Simulation summary

Compound & Symmetry & System & Method & Calculated band gap [eV] \\
\hline
CsRbAg2Cd2Se4 & P-4m2 & 1 + 1 superlattice & MS-PBEl & 1.1 \\
Cr$_{2}$Co$_{2}$SiGe & #187 & 1 + 1 superlattice & LAK & 0.0 \\